{"compound": "SnBiSbTe4", "system": "neutral Bi-on-Sb antisite in a sheet, 28-atom cell, from the pure elements", "method": "PET-OMAD-S+D3(BJ) (machine-learned potential)", "formation energy [eV]": -0.3}